First-principles data

Cs2NaAsF6 [Fm-3m] by DFT-r2SCAN => volume 17 Å³ per atom
W8Re [I4/mmm], on the lattice of Nb8Re by PET-OMat-S (machine-learned potential) => elastic constant C44 99.66 GPa, Poisson's ratio (Hill average) 0.280, longitudinal speed of sound in a polycrystal 4.446 km/s, transverse speed of sound in a polycrystal 2.458 km/s, elastic Debye temperature 311.9 K
Sc2Fe2CSn2 [C2/m], spins ferromagnetic by LAK => density of states within about 0.4 eV of the Fermi level 0.373 states/eV per atom, spin polarisation near the Fermi level -13.46 %, largest spin moment on one atom 2.860 μB
W2AlInS8 [Cm] by DFT-r2SCAN => mean distance from the S site to its first shell of neighbours 2.480 Å
bismuth scandium telluride BiScTe3 [R3m] by DFT-PBEsol => hole mass (harmonic mean over directions) 0.229 m_e
titanium tin tantalum sulfide TiSnTaS6 [R3], +1.6% biaxial strain in the (0001) plane by r²SCAN+D3(BJ) => calculated band gap 0.0 eV
PuZn2 intermetallic [P6/mmm] by rev-vdW-DF2 => density of states within about 0.2 eV of the Fermi level 1.674 states/eV per atom, mean Fermi velocity 1.509 10⁵ m/s, spin polarisation near the Fermi level 69.72 %, largest spin moment on one atom 5.276 μB
Au3Sn4 intermetallic [R-3m] by DFT-PBEsol => calculated band gap 0.0 eV